DFT (PBEsol) run on polar orthorhombic (Pca21) HfO2 with S on 6.25% of the anion sites, polar–spacer layer exchange pathway, uniform ferroelectric switching in a Hf32O60S4 supercell at zero stress (remark: not checked against measurements) finished: ΔEsw (switching barrier) = 102.5 meV per formula unit, energy offset of the reversed-polarization state from the starting state, without dopant migration = 70.6 meV per formula unit, c-axis spontaneous polarization, half the polarization change on switching = 53.7 μC cm⁻²
r2SCAN+rVV10 run on Ti-substituted Pca2₁ Hf0.5Zr0.5O2, 12.5% of cation sites, (001) thin film, in-plane biaxial strain -2%, one Hf14Zr14Ti4O64 quasirandom supercell, homogeneous ferroelectric switching along the Pbcm path in which O²⁻ penetrates the cation planes (remark: not checked against measurements) finished: ΔEsw (switching barrier) = 102.8 meV per formula unit, energy offset of the reversed-polarization state from the starting state, without dopant migration = 0.5 meV per formula unit, c-axis spontaneous polarization, half the polarization change on switching = 65.3 μC cm⁻²
DFT-LDA run on HfO2 (polar orthorhombic, No. 29) doped with La and P on 3.12% and 3.12% of the cation sites respectively, no applied stress, one quasirandom Hf30LaPO64 supercell, single-domain homogeneous reversal by way of the T phase (P4_2/nmc) (remark: not checked against measurements; the tetragonal structure is distorted) finished: ΔEsw (switching barrier) = 35.2 meV per formula unit, energy offset of the reversed-polarization state from the starting state, without dopant migration = -11.4 meV per formula unit, c-axis spontaneous polarization, half the polarization change on switching = 49.4 μC cm⁻²
DFT-LDA run on Mg and Hf co-doped wurtzite AlN (8.33% and 8.33% of cation sites, respectively), film orientation (0001), biaxial strain 0%, one Al40Mg4Hf4N48 SQS, switching path: uniform, via layered hexagonal (remark: not checked against measurements) finished: ΔEsw (switching barrier) = 292.7 meV per formula unit, energy offset of the reversed-polarization state from the starting state, without dopant migration = 4.2 meV per formula unit, c-axis spontaneous polarization, half the polarization change on switching = 124.8 μC cm⁻²
r2SCAN+rVV10 run on Pca2₁ ZrO2 with an uncompensated oxygen-vacancy concentration of 3.12% of the O sublattice, (001) film at 0% biaxial strain, Zr32O62 cell, lowest unconstrained path found for polarization reversal in 32 formula units (remark: not checked against measurements; a path that begins at a vacancy wasn't tried) finished: ΔEsw (switching barrier) = 35.2 meV per formula unit
DFT (PBEsol) run on Ca and Sn co-doped wurtzite GaN (4.17% and 4.17% of cation sites, respectively), zero stress, single Ga44Ca2Sn2N48 SQS, lowest-energy unconstrained switching path found, 48 f.u. reversed (remark: not checked against measurements) finished: ΔEsw (switching barrier) = 102.0 meV per formula unit
DFT-LDA run on Pca2₁ ZrO2, (101) film, biaxial strain ε = +2%, uniform switching, spacer layer becoming polar and polar layer becoming spacer (remark: not checked against measurements) finished: ΔEsw (switching barrier) = 25.4 meV per formula unit, c-axis spontaneous polarization, half the polarization change on switching = 50.8 μC cm⁻²
DFT (PBEsol) run on polar orthorhombic (Pca21) ZrO2 with Sc on 6.25% of the cation sites and H on 3.12% of the anion sites, stress-free, one quasi-random Zr30Sc2O62H2 cell, lowest unconstrained path found for polarization reversal in 32 formula units (remark: not checked against measurements; its saddle is one of uniform reversal) finished: ΔEsw (switching barrier) = 38.7 meV per formula unit
HSE06 on r2SCAN+rVV10 geometries run on wurtzite AlN with As on 4.17% of the anion sites, stress-free, Al48N46As2 cell, uniform polarization reversal through the layered hexagonal structure (remark: not checked against measurements) finished: ΔEsw (switching barrier) = 296.9 meV per formula unit
HSE06 on r2SCAN+rVV10 geometries run on cation–anion codoped Pca2₁ ZrO2 (Y on 6.25% of cation sites, Cl on 3.12% of anion sites), at zero stress, one Zr30Y2O62Cl2 SQS realization, spatially uniform switching, roles of polar and spacer layers exchanged (remark: not checked against measurements; the band's highest image may be no saddle; may be too low, as this method's own top may lie elsewhere; another path to the same state is lower) finished: ΔEsw (switching barrier) = 34.0 meV per formula unit
r2SCAN+rVV10 run on polar orthorhombic (Pca21) Hf0.5Zr0.5O2 with Pr on 6.25% of the cation sites and compensating vacancies on 1.56% of the O sites, stress-free, one quasi-random Hf15Zr15Pr2O63 cell, uniform polarization reversal with the polar and spacer layers swapping roles (remark: not checked against measurements; the saddle didn't fully converge; the band's highest image may be no saddle; another path to the same state is lower) finished: ΔEsw (switching barrier) = 92.2 meV per formula unit
r2SCAN+rVV10 run on ZnO (wurtzite), Ca content 8.33% of cation sites, (0001) film, equibiaxial strain -1%, one SQS realization (Zn44Ca4O48), lowest unconstrained path found for polarization switching in 48 f.u. (remark: not checked against measurements) finished: ΔEsw (switching barrier) = 62.3 meV per formula unit
DFT (PBEsol) run on polar orthorhombic (Pca21) ZrO2 with La on 6.25% of the cation sites and Ta on 6.25% of the cation sites, (001) film at 0% biaxial strain, one quasi-random Zr28La2Ta2O64 cell, uniform polarization reversal through the tetragonal structure (remark: not checked against measurements) finished: ΔEsw (switching barrier) = 30.7 meV per formula unit, energy offset of the reversed-polarization state from the starting state, without dopant migration = -6.4 meV per formula unit, c-axis spontaneous polarization, half the polarization change on switching = 51.4 μC cm⁻²
r2SCAN+rVV10 run on polar orthorhombic (Pca21) Hf0.5Zr0.5O2 with La on 6.25% of the cation sites, compensating vacancies on 1.56% of the O sites and uncompensated vacancies on 1.56% of the O sites, stress-free, one quasi-random Hf15Zr15La2O62 cell, uniform polarization reversal with oxygen crossing the cation planes, through Pbcm (remark: not checked against measurements; an electronic state is unsure) finished: ΔEsw (switching barrier) = 133.8 meV per formula unit, energy offset of the reversed-polarization state from the starting state, without dopant migration = 3.8 meV per formula unit, c-axis spontaneous polarization, half the polarization change on switching = 69.6 μC cm⁻²
r2SCAN+rVV10 run on anion-substituted WZ Zn0.67Mg0.33O ([Se] = 8.33% of anions), stress-free, single Zn32Mg16O44Se4 special quasirandom structure, collective polarization reversal through the hexagonal-BN-like intermediate (remark: not checked against measurements) finished: ΔEsw (switching barrier) = 107.1 meV per formula unit, energy offset of the reversed-polarization state from the starting state, without dopant migration = 7.3 meV per formula unit, c-axis spontaneous polarization, half the polarization change on switching = 78.8 μC cm⁻²
r2SCAN+rVV10 run on polar Pca2₁ phase of Hf0.5Zr0.5O2 with 3.12 cat.% Zn and compensating vacancies on 1.56% of O sites, (001) thin film, in-plane biaxial strain -2%, one Zr16Hf15ZnO63 quasirandom supercell, homogeneous ferroelectric switching along the Pbcm path in which O²⁻ penetrates the cation planes (remark: not checked against measurements) finished: ΔEsw (switching barrier) = 126.7 meV per formula unit, energy offset of the reversed-polarization state from the starting state, without dopant migration = 1.0 meV per formula unit, c-axis spontaneous polarization, half the polarization change on switching = 64.7 μC cm⁻²